- a-SiO$_2$ (4.1 OH/nm²), reaction O-[C4H12NSi]* + MoO2Br2 → O-MoOBr2(O[C4H12NSi])* at a full inhibitor layer of bis(dimethylamino)dimethylsilane (bound by SiMe2(NMe2)2 + H* → SiC4H12N* + C2H7N; 2.1 per nm²), less one molecule per cell,, supercell area of 1.45 nm²: r2SCAN+rVV10 (remark: an unconfirmed saddle; one patch of a glass that a learned potential made; the reference layer relaxed to a lower form; the slab has a lower form) transition-state Bader charge of the reacting Si atom 3.08 e, transition-state Bader charge of the reacting Mo atom 2.44 e